[DFT-r2SCAN] Nb15TcC16 (Im-3m): D_calc = 7.82 g/cm3, formation energy with respect to competing phases = 49 meV/atom, E_coh per atom = 7.58 eV/atom, density of states at the Fermi energy = 0.34 per eV per atom
[r2SCAN+rVV10] HgSc2S4 (Fd-3m): D_calc = 4.48 g/cm3, formation energy with respect to competing phases = -6 meV/atom, E_coh per atom = 4.72 eV/atom
[DFT-r2SCAN] Ruddlesden-Popper Sr2TiO4 (I4/mmm): D_calc = 5.01 g/cm3, formation energy with respect to competing phases = -11 meV/atom, E_coh per atom = 6.15 eV/atom; vs experiment: density 4.7 g/cm³
[DFT-r2SCAN] Sc4C2SbHF (P63mc): D_calc = 4.44 g/cm3, formation energy with respect to competing phases = 24 meV/atom, E_coh per atom = 5.45 eV/atom, density of states at the Fermi energy = 0.21 per eV per atom
[DFT-r2SCAN] ZnBeO2 (Pna21): D_calc = 4.89 g/cm3, formation energy with respect to competing phases = 27 meV/atom, E_coh per atom = 4.99 eV/atom
[r2SCAN+rVV10] SrBiTiO3F3 (Pc): D_calc = 6.42 g/cm3, formation energy with respect to competing phases = 49 meV/atom, E_coh per atom = 5.47 eV/atom
[DFT-r2SCAN] Ca2GeN2 (P42/mbc): D_calc = 3.85 g/cm3, formation energy with respect to competing phases = -40 meV/atom, E_coh per atom = 4.49 eV/atom, density of states at the Fermi energy = 0.06 per eV per atom
[r2SCAN+U] LiCo15(TeO3)8F16 (P1): D_calc = 5.40 g/cm3, formation energy with respect to competing phases = 20 meV/atom
[DFT-r2SCAN] CaGdO2 (R-3m): D_calc = 6.76 g/cm3, formation energy with respect to competing phases = 110 meV/atom, E_coh per atom = 5.99 eV/atom, density of states at the Fermi energy = 0.27 per eV per atom
[r2SCAN+rVV10] HfGe2F8 (P-1): D_calc = 4.97 g/cm3, E_coh per atom = 5.00 eV/atom
[r2SCAN+rVV10] Sr3GeO (Pnma): D_calc = 4.59 g/cm3, formation energy with respect to competing phases = -22 meV/atom, E_coh per atom = 4.19 eV/atom
[DFT-r2SCAN] Cu2SbTe2 (R-3m): D_calc = 6.24 g/cm3, formation energy with respect to competing phases = 13 meV/atom, E_coh per atom = 3.05 eV/atom, density of states at the Fermi energy = 0.35 per eV per atom